First-principles data

a free-standing (101) film of 8 cation layers cut from polar orthorhombic (Pca21) HfO2 (polar axis c, with 1 × (3 O replaced by 2 N) on each face per 36 Å² cell, faces named by its polarization as cut) was studied in r2SCAN+rVV10 (remark: not checked against measurements), where its parent bulk phase energy with the monoclinic (P21/c) bulk set to zero equals 44.8 meV per cation. Within PBEsol on r2SCAN+rVV10 geometries, a slab model of the tetragonal Hf0.5Zr0.5O2 (112) surface (P42/nmc, free-standing, 8 cation layers) (alternating Hf/Zr planes, NH replacing O at a coverage of 1 per 37 Å² per side, indexed to a 3.6 × 3.6 × 5.2 Å cell) (remark: not checked against measurements) is found to have a parent bulk phase energy with the monoclinic (P21/c) bulk set to zero of 106.6 meV per cation. a polar o-phase (Pca21) ZrO2 (010) film with 4 layers of metal ions and vacuum on both sides (polar axis along c, 2 O per surface replaced by 2 F each, per 27 Å² cell) was studied in r2SCAN+rVV10 (remark: not checked against measurements), where its parent bulk phase energy with the monoclinic (P21/c) bulk set to zero equals 34.8 meV per cation.